Computed values

Task: estimate the HSE result for a (010) slab of Ge2Si2C (Cm) (3.6 Å film).
Answer: ionization energy 5.19 eV

Task: estimate the PET-OMat-S (machine-learned potential) result for sodium substituting for iron in FeGa3 intermetallic (P42/mnm) (1 in 8).
Answer: substitution energy 3.68 eV

Task: estimate the GGA-PBEsol result for neutral antisite beryllium on the tantalum sublattice in Be17Ta2 intermetallic (R-3m) (38-atom cell, Ta-rich).
Answer: formation energy 2.66 eV

Task: estimate the r²SCAN result for Mg2CrFeAl2O8 (Imm2) (remark: not the ground state).
Answer: net magnetic moment 0.57 μB/atom

Q: What does MS0 give for a (10-11) slab of Ti2Pd2Sn intermetallic (R-3m) (11.1 Å film)?
A: The density of states within about 0.2 eV of the Fermi level is 0.617 states/eV per atom, the spin polarisation near the Fermi level is 26.03 % and the largest spin moment on one atom is 1.203 μB.

Q: What does r2SCAN+SOC give for a (110) slab of Cs3BAs2 (C2/c) (13.5 Å film) (remark: doubtful: it includes the strain energy of another functional's geometry)?
A: The surface energy is 0.19 J/m2.

Q: What does MACE-MPA-0 (machine-learned potential) give for a (100) slab of Mg4PdAl intermetallic (I422) (13.4 Å film)?
A: The surface energy is 0.86 J/m2.

Q: What does HSE give for a film with its surfaces parallel to the (010) planes of thallium indium iodide (Tl4InI5) (about 10 Å thick, with Au for the outermost In)?
A: The calculated smallest direct gap is 1.973 eV.

Q: What does WC give for a (001) slab of lithium bismuth antimonide (Li9BiSb2) (Immm) (20.8 Å film) (remark: doubtful: it includes the strain energy of another functional's geometry)?
A: The surface energy is 0.60 J/m2.

Q: What does PET-MAD-S 1.6 (machine-learned potential) give for arsenic substituting for silicon in lanthanum gallium silicide (LaGa2Si2) (P-3m1) (1 in 18)?
A: The substitution energy is -0.78 eV.

Q: What does HSE give for a (100) slab of barium magnesium aluminum silicide (BaMgAl2Si) (Imm2) (9.0 Å film)?
A: The work function is 3.02 eV.

Q: What does LDA give for a neutral iridium monovacancy in RuIrCu2Al8 intermetallic (P422) (48-atom cell)?
A: The density of states within about 0.4 eV of the Fermi level is 0.421 states/eV per atom.

Q: What does r²SCAN give for a neutral indium monovacancy (12-fold site) in Pd5In6 intermetallic (C2/m) (33-atom cell)?
A: The density of states within about 0.4 eV of the Fermi level is 0.359 states/eV per atom.

Task: estimate the HSE result for Cd substituting for In in InAl5P2Sb4 (P1) (1 in 4).
Answer: calculated widest gap near the Fermi level 0.769 eV and calculated gap between filled and empty levels 0.000 eV

Q: What does HISS give for KMnSbI6 (P312)?
A: The net magnetic moment is 0.56 μB/atom.

Task: estimate the HSE result for a (100) slab of Sb2OS2 (Cmc21) (3.9 Å film) (remark: doubtful: the cells may differ in a second way, such as a distortion that only some of them made, so their differences needn't come from the stated change).
Answer: calculated band gap 2.12 eV